DFT results

r2SCAN-D4//ωB97X-D3(BJ) run on gaseous AlF3, name: aluminium trifluoride finished: IE_ad = 13.76 eV
ωB97M-V//ωB97X-D3(BJ) run on gaseous SiH2F, name: fluorosilyl radical finished: IE_ad = 7.95 eV, EA_ad = 1.55 eV
r2SCAN-D4//ωB97X-D3(BJ) run on gaseous PH2(CF3), name: (trifluoromethyl)phosphine (remark: not checked against measurements) finished: IE_ad = 10.00 eV
ωB97M-V//ωB97X-D3(BJ) run on gaseous SiMe(OiPr), name: isopropoxo(methyl)silicon (remark: not checked against measurements) finished: IE_ad = 7.75 eV